{"formula": "adjacent V_Mo–H_ad pair in a free-standing 2H-MoTe2 monolayer", "xc": "r²SCAN+rVV10", "remark": "the same atoms are lower as another defect; such values missed their lab check", "(1+/0) thermodynamic transition level above the valence band edge [eV]": 0.03, "(1+/0) thermodynamic transition level below the conduction band edge [eV]": 1.14, "vacuum-aligned ε(+1/0) [eV]": -5.05, "(0/1−) thermodynamic transition level above the valence band edge [eV]": 0.75, "(0/1−) thermodynamic transition level below the conduction band edge [eV]": 0.42, "vacuum-aligned ε(0/-1) [eV]": -4.33}
{"formula": "4H-silicon carbide", "case": "Zr_Si defect, 4H polytype, charge 0, on the Si site with 4 C at 1.88 to 1.89 Å, atom: C with 3 Si at 1.84 to 1.85 Å and 1 Zr at 2.11 Å, 2.1 Å from the defect", "xc": "r²SCAN ΔSCF", "remark": "such values missed their lab check", "C 1s BE shift referenced to the same crystallographic site in the pristine host [eV]": -0.66, "ΔE_B(C 1s) relative to the perfect-crystal C site average [eV]": -0.69, "initial-state component of the carbon 1s XPS chemical shift, referenced to the same crystallographic site in the defect-free host [eV]": -0.55, "final-state term of the C 1s CLS (referenced to the equivalent site in the defect-free bulk) [eV]": -0.11}